Simulation summary

With MS-B86bl, we obtain for the Si(Al) defect (site 2 of 5) in monoclinic Al5As3Ga3P5 (space group Cm) (20% Si) (remark: doubtful) a calculated largest spacing between adjacent energy levels near the Fermi level of 0.878 eV.